First-principles data

Formula; System; Theory; Remark; Switching barrier (from the polar form) [meV per 5-atom cell]; Switching barrier (back from the reversed form) [meV per 5-atom cell]
GaInSSe2 in a single α-In2Se3-type layer with bottom-up stacking Se, Ga, S, In, Se; fixed-lattice uniform reversal, polar form with bottom tetrahedral metal; DFT-PBEsol; not checked against measurements; 491.36; 9.32